r2SCAN+rVV10 gives the reaction O-Zr(NEtMe)3* + N2H4 → O-Zr(NEtMe)2(NHNH2)* + HNEtMe (co-reactant's ligand exchange; following O-H* + Zr(NEtMe)4 → O-Zr(NEtMe)3* + HNEtMe; the grafted Zr is bonded to one O and one OH of the surface) on hydroxylated α-cristobalite SiO2(101) (single silanols, 4.9 OH/nm²) (1.63 nm² cell) (remark: not checked against measurements) an E_ads before reaction (negative = bound) of -0.94 eV and a reaction energy ΔE at the best site sampled, with reactants and products at infinite separation of -0.33 eV.
RPBE//r2SCAN+rVV10 predicts that the reaction Ge-H* + InMe3 → Ge-InMe2* + CH4 (ligand exchange on a hydrogen-ended surface) on Ge(111) with one H atom bonded to every first-layer Ge atom (1.25 nm² cell) (remark: not checked against measurements) has a reactant adsorption energy (negative if bound) of 0.17 eV, a reaction energy after desorption of the gaseous product, relative to the separated reactants of -1.09 eV, an energy of the adsorbed products relative to the separated reactants, before desorption of -0.93 eV and a desorption energy of the gaseous product of -0.16 eV.
RPBE//r2SCAN+rVV10 predicts that the reaction Si(OEt)4 → Si(OEt)3* + OEt* (dissociative adsorption) on bare Si(100) in the buckled-dimer p(2×2) phase (1.18 nm² cell) (remark: not checked against measurements) has an E_ads before reaction (negative = bound) of 0.22 eV, an energy change on forming the product from the separated reactants of -0.65 eV and a reaction energy from infinitely separated reactants to the product, best site found of -0.74 eV.